Calculated properties

F6 S1 Sn4 [R3, rhombohedral] by DD-r2SCANH with spin-orbit coupling → calculated energy band gap 4.0 eV
Al2 Cr1 Ni1 O6 [P1, triclinic] by r2SCAN+U → elastic shear modulus 125.9 GPa, modulus of elasticity in tension 319 GPa